Calculations on the etch step (*O)3SiH + H2O(g) → (*O)2SiH(OH) + *OH (H2O breaking the Si-O back bond) on α-cristobalite SiO2(101) with 4.9 Si-H per nm² (1.63 nm² cell) with transition-state theory on HSE06-D3(BJ)//r2SCAN+rVV10 with a CCSD(T) cluster correction (remark: r2SCAN+rVV10 missed its lab check on barriers) yield a log10 of the forward rate per vacant site (s⁻¹) from the gas at a reactant partial pressure of 1 Torr and 25 °C of -21.7, a log10 of the forward rate per vacant site (s⁻¹) from the gas at a reactant partial pressure of 1 Torr and 250 °C of -11.4, a log10 of the forward rate per vacant site (s⁻¹) from the gas at a reactant partial pressure of 1 Torr and 600 °C of -5.9, a log base 10 of the per-second reaction rate constant of the adsorbed species at 25 °C of -14.9 and a log base 10 of the per-second reaction rate constant of the adsorbed species at 250 °C of -3.7.